| formula | symmetry | case | theory | ω at 50% κ_ph accumulation (100 nm grains) [1/cm] | ω at 90% κ_ph accumulation (100 nm grains) [1/cm] |
|---|---|---|---|---|---|
| RhSbS | P213 | at 300 K | r²SCAN | 85 | 134 |
| CdSnSbP | I212121 | at 600 K | r²SCAN+rVV10 | 35 | 97 |